Computed values

compound  space group  case  method  distance from the Re atom to its nearest neighbour, O (charge -4) [Å]  displacement of the Re atom from the lattice site (charge -4) [Å]
rhombohedral YOF  R-3m  Re on Y's site  r²SCAN  2.13  1.28